DFT results

Sc7Te (Cmcm), I substituting for Te, 1 in 4 / SG4 / density of states within about 0.4 eV of the Fermi energy 1.321 states/eV per atom